Compound, Space group, Method, Calculated density [g cm⁻³], Energy relative to competing phases [meV per atom], Cohesive energy (E_coh) [eV per atom], DOS at the Fermi level [per eV per atom]
ordered SrGe0.5Si0.5, "Amm2, orthorhombic", r2SCAN+rVV10, 4.11, 6, 3.84, 0.27